## Al3Ni5 [Cmmm, orthorhombic], zinc substitutional on nickel (next to 4 Al and 8 Ni), 1-in-20 replacement
hybrid DFT (HSE06) results
density of states N(E) averaged over approximately EF ± 0.4 eV: 0.329 states/eV per atom

## ZrTiI4 [Cm], sheet, 2 layers
r2SCAN+D3(BJ) results
remark: doubtful
EA: 3.96 eV

## Ag2Ir4Ni [Cm, monoclinic]
BLYP results
density of states N(E) averaged over approximately EF ± 0.4 eV: 1.194 states/eV per atom

## C3CrMoW [P3m1, trigonal], neutral tungsten antisite on the molybdenum site, cell size N_atoms = 24
DFT (r2SCAN) results
average outward displacement of the defect's nearest neighbors: -0.004 angstrom
maximum host-atom displacement Δr_max: 0.005 angstrom

## Cu2InAlS2Se2 [C2]
DFT (LDA) results
remark: doubtful: it includes the strain energy of another functional's geometry
E_form: -0.63 eV per atom

## AsGaS3Se [P1, triclinic]
mBJ results
calculated largest energy gap near the Fermi level: 2.190 eV
calculated occupied-unoccupied gap: 2.190 eV

## Mo4Nb2TaW [P2/m, monoclinic]
DFT (r2SCAN) results
volume: 16.4 Å³/atom

## C4Ta2WZr [I-4m2, tetragonal], (100)-oriented surface, 4.5 Å thin film
DFT (r2SCAN) results
remark: doubtful
density of states N(E) averaged over approximately EF ± 0.2 eV: 0.301 states/eV per atom

## CaSb [P-62m], Si substituting for Sb (site 2 of 2), 1 in 18
DFT (r2SCAN) results
substitution energy E_sub: 1.90 eV

## Co4ScZn [F-43m, cubic]
HSE12s results
density of states N(E) averaged over approximately EF ± 0.4 eV: 0.272 states/eV per atom
spin polarization around the Fermi energy: 40.52 %
maximum local spin moment: 2.089 μB

## ilmenite-type Cl3MnNa, neutral manganese monovacancy, cell size N_atoms = 30
r2SCAN+rVV10 results
calculated largest energy gap near the Fermi level: 1.380 eV
calculated occupied-unoccupied gap: 0.471 eV

## Al6Fe [Cmcm, orthorhombic], hafnium substitutional on aluminum (site 2 of 3), 1-in-24 replacement
vdW-DF3-opt1 results
remark: doubtful: it includes the strain energy of another functional's geometry
substitution energy E_sub: -0.25 eV